| Crystal | Symmetry | Case | Method | Magnetic moment (per 1-atom cell, at 0% shear strain) [μB] | Magnetic moment (per 1-atom cell, at 1.4% shear strain) [μB] | Magnetic moment (per 1-atom cell, at 3.5% shear strain) [μB] | Magnetic moment (per 1-atom cell, at 7% shear strain) [μB] | Magnetic moment (per 1-atom cell, at 10.5% shear strain) [μB] | Magnetic moment (per 1-atom cell, at 14% shear strain) [μB] |
|---|---|---|---|---|---|---|---|---|---|
| cubic Ni | Fm-3m, No. 225 | shear plane (001), shear direction [110], remaining stresses zero | PBEsol | 0.62 | 0.62 | 0.62 | 0.62 | 0.62 | 0.62 |